Computed values

indium vanadate-I | r2SCAN+rVV10 | shear modulus 39 GPa | Young's modulus 107 GPa
ordered Hg₀.₂₅Cd₀.₇₅O in Cmmm | r²SCAN | shear modulus 38 GPa | Young's modulus 102 GPa
CaNi2O2 in P-3m1 | r²SCAN | shear modulus 60 GPa | Young's modulus 157 GPa
Pd₃CuS in Cc | r²SCAN | shear modulus 40 GPa | Young's modulus 110 GPa
Sr₂Ga₃Ge in Fmmm | r²SCAN | shear modulus 44 GPa | Young's modulus 103 GPa
Sr₆ThO₈ in Fm-3m | r²SCAN | shear modulus 50 GPa | Young's modulus 125 GPa
Ta49Ni11Si12 in P422 | r²SCAN | shear modulus 126 GPa | Young's modulus 320 GPa
Cu3Cd2Zn2Al3Te8Se2 in C2 | r²SCAN | shear modulus 23 GPa | Young's modulus 60 GPa
SnSb₆ in R-3m | r2SCAN+rVV10 | shear modulus 29 GPa | Young's modulus 75 GPa
Pt3CuAu5 in P31m | r²SCAN | shear modulus 42 GPa | Young's modulus 118 GPa
LaMgPd in P-62m | r2SCAN+rVV10 | shear modulus 22 GPa | Young's modulus 59 GPa
MgZn₂Ge₆As₈ in P4₃32 | r²SCAN | shear modulus 32 GPa | Young's modulus 80 GPa
Be₈(SeO₅)(SeO₄)₇ in P1 | r²SCAN | shear modulus 28 GPa | Young's modulus 66 GPa
Eu₄Te₃ in R-3m | r2SCAN+rVV10 | shear modulus 19 GPa | Young's modulus 48 GPa
Ta₂PtC₂ in I4/mmm | GGA-PBEsol | shear modulus 160 GPa | Young's modulus 407 GPa
TiTa₄Si₂Sb in I4/mcm | r²SCAN | shear modulus 115 GPa | Young's modulus 289 GPa
YInO₂ in R-3m | r2SCAN+rVV10 | shear modulus 20 GPa | Young's modulus 55 GPa
Ta₂Nb₃O₁₂ in Pbcn | r²SCAN | shear modulus 29 GPa | Young's modulus 75 GPa
HfCo₂B₂ in I4/mmm | r²SCAN | shear modulus 181 GPa | Young's modulus 441 GPa
Ga₇As₃O₁₈ in P2₁/c | r2SCAN+rVV10 | shear modulus 107 GPa | Young's modulus 278 GPa
kesterite-type Cu₂ZnGeTe₄ | r2SCAN+rVV10 | shear modulus 27 GPa | Young's modulus 70 GPa
CuScS2 in P3m1 | r2SCAN+rVV10 | shear modulus 41 GPa | Young's modulus 107 GPa
La₃ThO₆I in C2/m | r²SCAN | shear modulus 28 GPa | Young's modulus 73 GPa
Pt3Sn in P63/mmc | r²SCAN | shear modulus 52 GPa | Young's modulus 146 GPa
Ir9Zn5GaSi3 in Amm2 | r²SCAN | shear modulus 101 GPa | Young's modulus 267 GPa
K₂Zn₂PdO₄ in P4₂/m | r²SCAN | shear modulus 24 GPa | Young's modulus 63 GPa
Sc₈HfB₁₂N₂F in P-3m1 | GGA-PBEsol | shear modulus 161 GPa | Young's modulus 374 GPa
Ni₂W₄O₁₁Te₂ in I4/mmm | r²SCAN | shear modulus 73 GPa | Young's modulus 185 GPa
Zr₃NiPt₂In₂Sb in Imm2 | r²SCAN | shear modulus 54 GPa | Young's modulus 143 GPa
Sc2SiTe in R-3m | r²SCAN | shear modulus 44 GPa | Young's modulus 110 GPa
Ni₈AlGe₇Te₈O₄₈ in P312 | r2SCAN+U | shear modulus 82 GPa | Young's modulus 211 GPa
KMnO₂ in Cmcm | r2SCAN+U | shear modulus 20 GPa | Young's modulus 51 GPa